DFT results

Compound, System, Theory, Remark, Result
hydrogenated a-SiCN containing 21 atom % H (Si46N32C26H28 supercell), "one Xe atom, TS at the diffusion bottleneck of one supercell, ring containing 11 Si, 5 C and 6 N, centred 1.83 Å from the nearest atom of the undistorted network, closest approach Xe···H 2.49 Å", r2SCAN+rVV10, the glass is a bond-switching model, QTAIM charge of Xe 0.03 e; maximum host-atom displacement 1.61 angstrom; strain energy of the glass network 1.05 eV
organosilicate glass (SiCOH) with one methyl group to three Si (modelled as Si30C10O55H30), "one Xe atom, at one cell's lowest site, centred 2.61 Å from the nearest atom of the undisturbed glass, closest contact Xe to H 2.98 Å, at rest", r2SCAN+rVV10, the glass is a bond-switching model, QTAIM charge of Xe 0.03 e; maximum host-atom displacement 0.45 angstrom; strain energy of the glass network 0.04 eV
organosilicate glass (SiCOH) with two methyl groups to three Si (modelled as Si27C18O45H54), "one Xe atom, at one cell's lowest site, centred 2.69 Å from the nearest atom of the undisturbed glass, closest contact Xe to H 2.98 Å, at rest", r2SCAN+rVV10, the glass is a bond-switching model, QTAIM charge of Xe 0.04 e; maximum host-atom displacement 0.38 angstrom; strain energy of the glass network 0.06 eV
clean surface of InGaZnO4 in the amorphous phase, "Xe atom (bonded to Zn of the surface) of reacted XeF2 (split into Xe (on Zn) and 2 × F (on Ga)), surface coverage 0.86 nm⁻²", r2SCAN on r2SCAN+rVV10 geometries, "one small patch, and a learned potential made the glass; other products may be lower", "net Bader charge of the xenon atom in the ground state 0.07 e; Bader charge on core-ionised Xe, counting the hole's positive charge 0.95 e; Bader electrons gained by the adsorbate upon core-hole creation (overestimates the charge transfer) 0.11"